{"formula": "GdVO4", "sg": "I41/amd", "case": "Ti substituting for Gd, 1 in 6", "xc": "DFT-HSE06", "theoretical gap between filled and empty levels [eV]": 2.245, "net spin moment of the cell [μB]": 36, "largest spin moment on one atom [μB]": 6.842}
{"formula": "monoclinic Mo4S5SeTe2", "sg": "Pm", "case": "neutral sulfur vacancy (site 3 of 5), 24-atom cell", "xc": "HSE06+D3(BJ)", "theoretical gap between filled and empty levels [eV]": 0.000}
{"formula": "tetragonal PdTi4S8", "sg": "I-4m2", "xc": "DFT-HSE06", "theoretical gap between filled and empty levels [eV]": 0.098}
{"formula": "orthorhombic ordered Si0.5Ge0.25Sn0.25", "sg": "Ama2", "case": "phosphorus atom occupying a germanium lattice site, 1 in 8", "xc": "DFT-PBEsol", "theoretical gap between filled and empty levels [eV]": 0.000}
{"formula": "tetragonal SnMgCa", "sg": "P4/nmm", "case": "arsenic atom occupying a tin lattice site, 1 in 8", "xc": "DFT-HSE06", "theoretical gap between filled and empty levels [eV]": 0.000}
{"formula": "rhombohedral NbBiBa2O6", "sg": "R3", "case": "neutral niobium antisite on the barium site (site 1 of 2), 30-atom cell", "xc": "DFT-PBEsol", "theoretical gap between filled and empty levels [eV]": 0.000}
{"formula": "Li2Ti3O7", "sg": "P21/m", "case": "Nb substituting for Ti (site 3 of 3), 1 in 12", "xc": "DD-r2SCANH", "theoretical gap between filled and empty levels [eV]": 0.000}
{"formula": "orthorhombic Ag2BaGeSe4", "sg": "I222", "case": "arsenic atom occupying a selenium lattice site, 1 in 16", "xc": "DFT-PBEsol", "theoretical gap between filled and empty levels [eV]": 0.000}